We ran HSE06+rVV10 on r2SCAN+rVV10 geometries on Ga adatom on free-standing graphene with a divacancy (remark: not checked against measurements; a trap on the path costs more to leave; leaving the opening costs more) and found that its cross-layer diffusion barrier starting at the landing site is 0.57 eV.
When CCN* dissociation into CN* and C* on Ru(10-15) is calculated with r2SCAN+rVV10//rev-vdW-DF2 (remark: not checked against measurements), the reaction energy relative to isolated adsorbed species, without coadsorbate interactions is -0.79 eV.
We ran DFT-LDA on Pca21-phase ZrO2 in which Ge fills adjacent cation planes normal to b in turn, on 6.25% of the cation sites (stress-free, Zr30Ge2O64 cell) (remark: not checked against measurements) and found that its mean high-frequency relative permittivity is 5.43.
When the reaction WF6 → WF5* + F* (opening one of the surface's Si-O bonds) on methylated amorphous SiO2 with 2.8 × 10¹⁴ Si-CH3/cm² and 1.4 × 10¹⁴ OH/cm² (SiOCH model) (1.45 nm² cell) is calculated with rev-vdW-DF2//r2SCAN+rVV10 (remark: not checked against measurements; one patch of a glass that a learned potential made; the slab may have a lower form), the reaction energy with the products still adsorbed, referenced to the separated reactants is 0.25 eV.
When polar orthorhombic (Pca21) Hf0.5Zr0.5O2 with Al on 6.25% of the cation sites, compensating vacancies on 1.56% of the O sites and uncompensated vacancies on 3.12% of the O sites (stress-free, one quasi-random Hf15Zr15Al2O61 cell, single domain, axis 1 the long one and 3 along the polarization as counted from fluorite) is calculated with r2SCAN+rVV10 (remark: not checked against measurements), the e33 is -1.55 C m⁻², the e31 is -1.72 C m⁻², the e32 is -1.24 C m⁻², the e15 is -0.32 C m⁻² and the e24 is 0.81 C m⁻².
We ran HSE06 hybrid DFT on wurtzite Zn0.67Mg0.33O with uncompensated vacancies on 2.08% of the O sites (stress-free, one quasi-random Zn32Mg16O47 cell) (remark: not checked against measurements) and found that its cell length a is 3.248 Å and its lattice constant c is 5.168 Å.
We ran ωB97M-V//ωB97X-D3(BJ) on gaseous SiH3(iPr) (name: isopropylsilane) and found that its C 2p AO contribution to the ionized MO (vertical ionization) is 51 %, its H 1s AO contribution to the ionized MO (vertical ionization) is 26 %, its Si 3p AO contribution to the ionized MO (vertical ionization) is 19 % and its r_rms (ionized orbital, vertical ionization) is 1.8 Å.
We ran GGA-PBEsol on Ni_Mo at the 1/2⟨111⟩ edge dislocation in Mo (space group Im-3m) (Burgers vector 1/2⟨111⟩, line along ⟨112⟩, glide plane (110), one defect per 7.7 Å of line) and found that its shortest interatomic distance to Ni at the core is 2.42 Å, its net charge of Ni at the dislocation core from Löwdin population analysis is 0.43 e, its distance from the dislocation core center to the most stable site is 0.8 Å and its Voronoi excess volume of its most favourable core site before segregation is -3.3 %.
We ran r2SCAN+rVV10 on H2S adsorbed on Cu(100), with half a layer of Cl in fourfold hollows (c(2×2)) (coverage 0.99 per nm², intact) and found that its nearest nonbonded approach of adsorbate S to surface Cl is 3.80 Å and its largest S-H bond length change upon adsorption is 0.001 Å.
When wurtzite AlN co-doped with Mg (16.7% of cation sites) and Si (16.7% of cation sites) ((0001) film at -1% biaxial strain, one quasi-random Al32Mg8Si8N48 cell) is calculated with r2SCAN meta-GGA (remark: the same calculation in HSE06 missed its lab check), the theoretical energy gap (counting any defect levels) is 3.56 eV.
We ran scalar-relativistic LDA on an isolated pair of neutral Ga and Mo atoms (lowest electronic state found, head-on collision, by centre-of-mass energy) (remark: not checked against measurements) and found that its distance of closest approach r_0 at E = 1 eV is 1.871 Å, its distance of closest approach r_0 at E = 3 eV is 1.758 Å, its distance of closest approach r_0 at E = 10 eV is 1.566 Å, its distance of closest approach r_0 at E = 30 eV is 1.344 Å, its distance of closest approach r_0 at E = 100 eV is 1.074 Å and its distance of closest approach r_0 at E = 300 eV is 0.833 Å.
When the gas-phase reaction MoCpH(CO)3 + NH3 → MoCp(NH2)(CO)3 + H2 is calculated with CCSD(T)//PBE0-D3(BJ) (remark: not checked against measurements), the 298 K reaction enthalpy is 86.4 kJ mol⁻¹.
We ran PBEsol (partly with r2SCAN force constants) + T-matrix and Boltzmann transport on a gallium atom occupying a tin lattice site in cassiterite (SnO2) (charge -1, no free-carrier scattering, 1e20 defects/cm³, averaged over directions) (remark: the same calculation in r2SCAN missed its lab check on dopants that give free carriers; the defect's scattering is probably a little low) and found that its lattice thermal conductivity κ_L at room temperature including only the force-constant perturbation of the defect is 34.3 W/(m·K).
When the gas-phase ion-pair formation e⁻ + Ta(OH)4 → Ta(OH)3⁺ + OH⁻ + e⁻ is calculated with B2GP-PLYP-D3(BJ)//ωB97X-D3(BJ) (remark: not checked against measurements), the minimum energy thermochemically required for the reaction at 0 K is 8.92 eV.
We ran r2SCAN+rVV10 on Pca21-phase ZrO2 in which Ce fills adjacent cation planes normal to b in turn, on 6.25% of the cation sites (stress-free, Zr30Ce2O64 cell, uniform polarization reversal with oxygen crossing the cation planes, through Pbcm) (remark: this method missed its lab check; real films switch at far lower fields) and found that its intrinsic coercive field for forward switching, from the steepest slope of the energy path is 13.4 MV/cm and its theoretical intrinsic coercivity from the steepest slope of the polarization-reversal path, backward is 13.4 MV/cm.
We ran ωB97M-V//ωB97X-D3(BJ) on the gas-phase dissociation SeCl(NMe2) → Se(NMe2) + Cl (remark: not checked against measurements) and found that its BDE at 0 K is 2.56 eV.